LuBi8In7O24 in P1 was studied in r2SCANh, where its bandgap calculated with spin–orbit coupling (SOC) equals 3.75 eV, its D_calc equals 8.91 g cm⁻³ and its formation energy ΔEcp relative to the most competing phases equals 35 meV atom⁻¹.

Cs12Hg11GeSb12Se36 in Cm was studied in DFT-HSE06, where its bandgap calculated with spin–orbit coupling (SOC) equals 1.69 eV, its D_calc equals 5.46 g cm⁻³ and its formation energy ΔEcp relative to the most competing phases equals 46 meV atom⁻¹.

Mg8Cd4Zn3BeS16 in I-4m2 was studied in r2SCANh, where its bandgap calculated with spin–orbit coupling (SOC) equals 3.61 eV, its D_calc equals 3.21 g cm⁻³ and its formation energy ΔEcp relative to the most competing phases equals 31 meV atom⁻¹.

LaSc15W16N48 in R3 was studied in r2SCANh, where its bandgap calculated with spin–orbit coupling (SOC) equals 2.22 eV, its D_calc equals 7.92 g cm⁻³ and its formation energy ΔEcp relative to the most competing phases equals 71 meV atom⁻¹.